Formula; Space group; System; Functional; Remark; Result
a-InGaZnO (In:Ga:Zn = 4:1:1); -; "In atom (neighbours O at 2.04, 2.04, 2.07, 2.33 and 2.48 Å; nearest metal In at 3.25 Å; 2.59 Å from the defect) at an O vacancy (charge +2; the missing O was bonded to 4 In; nearest metals In at 2.0 Å, In at 2.6 Å, In at 2.6 Å, In at 2.7 Å and In at 3.6 Å)"; r2SCAN ΔSCF; "not checked against measurements; a learned potential made the glass; includes a lasting rearrangement of the glass; without the cell's charged background, about 0.2 eV higher per unit of positive charge"; ΔBE(In 3d) relative to the In mean in the defect-free film 0.47 eV
amorphous In-Zn oxide (In:Zn = 5:1); -; metal atom (of those within 4 Å) whose 1s level changes most at an O vacancy (charge +2); LAK ΔSCF on r2SCAN geometries; "not checked against measurements; a learned potential made the glass; without the cell's charged background, about 0.2 eV higher per unit of positive charge; some sites aren't minima in HSE06; some sites include a lasting rearrangement of the glass"; "In 3d binding energy minus its mean value in the defect-free film (averaged over 28 In sites) 0.31 eV; ΔE_B(In 3d) relative to the In average in the defect-free film (minimum of 28 In sites) -0.17 eV; highest indium 3d binding-energy shift among the 28 sites occupied by indium, with that element's mean in the defect-free film taken as zero 0.75 eV; avg. ΔBE(In 3d) (6 sites bonded to 4 O, vs. mean In BE of the defect-free film) 0.55 eV; avg. ΔBE(In 3d) (18 sites bonded to 5 O, vs. mean In BE of the defect-free film) 0.26 eV; avg. ΔBE(In 3d) (4 sites bonded to 6 O, vs. mean In BE of the defect-free film) 0.13 eV"
amorphous indium gallium oxide with an atomic In:Ga ratio of 1:1; -; "In atom (neighbours O at 2.06, 2.10, 2.15, 2.17 and 2.29 Å; nearest metal Ga at 2.96 Å; 3.76 Å from the defect) at an O vacancy (charge +2; the missing O was bonded to 3 Ga; nearest metals Ga at 2.0 Å, Ga at 2.2 Å, Ga at 2.3 Å, Ga at 3.2 Å and In at 3.5 Å)"; HSE06 ΔSCF on r2SCAN geometries; "not checked against measurements; a learned potential made the glass; without the cell's charged background, about 0.2 eV higher per unit of positive charge"; ΔBE(In 3d) relative to the In mean in the defect-free film 0.19 eV
amorphous indium gallium oxide with an atomic In:Ga ratio of 1:2; -; "In atom (with a share of the trapped electrons; neighbours O at 2.15, 2.21, 2.22 and 2.33 Å; nearest metal Ga at 2.58 Å; 1.54 Å from the defect) at an O vacancy with one H 3.6 Å away (charge -1; as H on metal; the missing O was bonded to 1 In and 2 Ga; the metals nearest to the vacant site are In at 1.5 Å, Ga at 1.7 Å, In at 2.5 Å, Ga at 3.0 Å and Ga at 3.3 Å)"; r2SCAN ΔSCF; "not checked against measurements; a learned potential made the glass; metals trap two of the electrons, and in HSE06 such forms are almost never as stable as charge +1; without the cell's charged background, about 0.2 eV higher per unit of positive charge"; ΔBE(In 3d) relative to the In mean in the defect-free film -0.32 eV
a-InGaZnO (In:Ga:Zn = 3:2:1); -; "In atom (with a share of the trapped electrons; neighbours O at 2.15, 2.25, 2.27, 2.42 and 2.46 Å; nearest metal Ga at 2.98 Å; 1.86 Å from the defect) at an O vacancy (charge 0; the missing O was bonded to 2 In and 1 Ga; nearest metals In at 1.7 Å, In at 1.9 Å, Ga at 2.6 Å, Ga at 3.1 Å and Ga at 3.4 Å)"; LAK ΔSCF on r2SCAN geometries; "not checked against measurements; a learned potential made the glass"; ΔBE(In 3d) relative to the In mean in the defect-free film -0.40 eV
zinc-blende ZnSe; #216; defect pair of indium incorporated on the zinc sublattice and nitrogen incorporated on the selenium sublattice (In(Zn)–N(Se)), charge 0, atom: In with 1 N at 2.12 Å and 3 Se at 2.64 to 2.65 Å, part of the defect; r2SCAN ΔSCF; such values missed their lab check, which had only other elements; "In 3d core-level shift with respect to In_Zn in the +1 charge state -0.59 eV; initial-state contribution to the In 3d core-level shift relative to substitutional In on the Zn site in charge state +1 -0.66 eV; final-state contribution to the In 3d core-level shift relative to In on the Zn site in charge state +1 0.07 eV"
zinc-blende indium(III) phosphide; #216; defect pair of antisite phosphorus on the indium sublattice and tin incorporated on the indium sublattice (P(In)–Sn(In)), charge +1, atom: In with 4 P at 2.54 to 2.62 Å, 4.1 Å from the defect; HSE06 ΔSCF on r2SCAN geometries; "such values missed their lab check, which had only other elements; one k-point can split like atoms by about 0.3 eV"; In 3d core-electron binding energy shift (ΔCEBE) relative to the pristine lattice 0.40 eV
monoclinic hafnium dioxide; -; defect pair of indium incorporated on the hafnium sublattice and sulfur incorporated on the oxygen sublattice (In(Hf)–S(O)), charge +1, on the O site with 3 Hf at 2.04 to 2.14 Å, atom: In with 6 O at 2.05 to 2.47 Å and 1 S at 2.42 Å, part of the defect; HSE06 ΔSCF on r2SCAN geometries; such values missed their lab check, which had only other elements; In 3d core-level shift with respect to In_Hf in the -1 charge state 0.82 eV
a-InGaZnO (In:Ga:Zn = 1:3:6); -; "metal with a share of the trapped electrons at an O vacancy holding one H (charge -1; with two electrons trapped on metals)"; LAK ΔSCF on r2SCAN geometries; "not checked against measurements; a learned potential made the glass; without the cell's charged background, about 0.2 eV higher per unit of positive charge; most sites may ionize in a larger cell; some sites aren't minima in HSE06; some sites include a lasting rearrangement of the glass; most sites are probably less stable than at charge +1"; "In 3d binding energy minus its mean value in the defect-free film (averaged over 8 In sites) -0.66 eV; ΔE_B(In 3d) relative to the In average in the defect-free film (minimum of 8 In sites) -1.02 eV; highest indium 3d binding-energy shift among the 8 sites occupied by indium, with that element's mean in the defect-free film taken as zero -0.13 eV"
a-HfO2 on a-In2O3; -; "In atom (bonded to 6 O at 2.11 to 2.32 Å; 4.3 Å from the defect's centre; 2.1 Å into the amorphous In2O3 from the interface) at an In vacancy with added 3 H (charge +6; 3.0 Å into the amorphous In2O3 from the interface) in a stack"; PBEsol ΔSCF on HSE06 geometries; "atoms' shifts narrowly missed their lab check; one small model of the interface; includes a wider rearrangement of the stack; an unsure alignment"; "defect-induced shift in the In 3d binding energy of the same atom 0.92 eV; contribution of initial-state effects to the indium 3d XPS shift compared with the same atom without the defect 0.91 eV; final-state (screening) contribution to the In 3d binding energy shift relative to the same atom in the defect-free structure 0.01 eV"
CuAu-I ordered InGaAs2; P-4m2; Sn on In's site next to a vacancy of As, In and Ga in alternate (001) planes (the real alloy is mostly random), charge 0, atom: In with 3 As at 2.71 to 2.93 Å, 1 Ga at 2.90 Å and 1 Sn at 3.23 Å, 1.8 Å from the defect; PBEsol ΔSCF on r2SCAN geometries; "such values missed their lab check, which had only other elements; one k-point can split like atoms by about 0.3 eV"; In 3d core-electron binding energy shift (ΔCEBE) relative to the pristine lattice -0.11 eV
a-InGaZnO (In:Ga:Zn = 1:2:1); -; "In atom (with a share of the trapped electrons; neighbours O at 2.19 and 2.26 Å; nearest metal Zn at 2.93 Å; 2.32 Å from the defect) at an O vacancy holding one H (charge -1; as H on metal; the missing O was bonded to 1 In and 2 Zn; nearest metals Zn at 1.7 Å, Zn at 1.9 Å, In at 2.3 Å, Ga at 3.3 Å and Ga at 3.7 Å)"; r2SCAN ΔSCF; "not checked against measurements; a learned potential made the glass; metals trap two of the electrons, and in HSE06 such forms are almost never as stable as charge +1; without the cell's charged background, about 0.2 eV higher per unit of positive charge"; ΔBE(In 3d) relative to the In mean in the defect-free film 0.01 eV